{"formula": "AgInTeSe (110)", "sg": "Cc", "case": "outermost layer Ag, subsurface Te, from the bulk band edges", "xc": "HSE", "ionisation energy [eV]": 5.44}
{"formula": "BaMn(PO4)F2 (001)", "sg": "P2_1/c", "case": "outermost layer O, subsurface O (out of BaPO), F, BaP (out of BaPO) and O, from the bulk band edges", "xc": "r²SCAN+U", "ionisation energy [eV]": 7.25}
{"formula": "YZnAsO", "sg": "P4/nmm", "case": "(101) surface, ending in As over ZnO, from the bulk band edges", "xc": "HSE", "ionisation energy [eV]": 5.05}
{"formula": "lithium orthoplumbate (Li4PbO4)", "sg": "Cmcm", "case": "(111) surface, outermost layer O, subsurface 3 Li, from the bulk band edges", "xc": "HSE", "ionisation energy [eV]": 6.96}
{"formula": "barium zirconium titanium oxide Ba2ZrTiO6", "sg": "Fm-3m", "case": "(110) surface, outermost layer 2 O, subsurface Ba2ZrTiO2, from the bulk band edges", "xc": "HSE", "ionisation energy [eV]": 7.20}
{"formula": "K4Na2Si6O15 (10-1)", "sg": "C2/c", "case": "outermost layer K, subsurface K, Na, O, O, O and Si, from the bulk band edges", "xc": "HSE", "ionisation energy [eV]": 4.44}
{"formula": "CuCrO2", "sg": "P63/mmc", "case": "(10-10) surface, ending in CuO2 over 2 Cr, from the bulk band edges", "xc": "r²SCAN+U", "ionisation energy [eV]": 5.21}
{"formula": "C9H11Cd2NO13 (010)", "sg": "P-1", "case": "outermost layer half a layer of H2O2, subsurface H, from the bulk band edges", "xc": "HSE", "ionisation energy [eV]": 8.09}
{"formula": "potassium chromium sulfide KCr5S8", "sg": "C2/m", "case": "(91-1) surface, outermost layer CrS3 (out of KCr5S8), subsurface KCr4S5 (out of KCr5S8) and KCr5S8, from the bulk band edges", "xc": "r²SCAN", "ionisation energy [eV]": 5.30}
{"formula": "antiferroelectric sodium cyanide (111)", "case": "outermost layer N, subsurface Na, from the bulk band edges", "xc": "r²SCAN", "ionisation energy [eV]": 7.11}
{"formula": "BaCa2Si3O9 (100)", "sg": "P-1", "case": "outermost layer O, subsurface O and O, from the bulk band edges", "xc": "r²SCAN", "ionisation energy [eV]": 6.20}
{"formula": "BiScTeO6", "sg": "P-31c", "case": "(10-10) surface, ending in Sc (out of ScTe) over 2 O, 2 O, Te (out of ScTe) and 2 O, from the bulk band edges", "xc": "r²SCAN", "ionisation energy [eV]": 5.66}